According to HSE06, vanadium substituting for Zr in a sheet of ZrTiI4 (1 out of 6) has a VBM depth below vacuum of 4.4 eV.